Calculated properties

A Sn dopant on a Sb site (Sn_Sb) in hexagonal SrPdSb (P6₃/mmc) (1/8 substitution) was studied in HSE, where its electronic density of states near the Fermi level (within about 0.4 eV) equals 0.461 states/eV per atom.
Within GGA-PBEsol, a Pb dopant on a Pt site (Pb_Pt) in Cu3Au-type PtCu₃ (1/8 substitution) is found to have an electronic density of states near the Fermi level (within about 0.4 eV) of 0.321 states/eV per atom.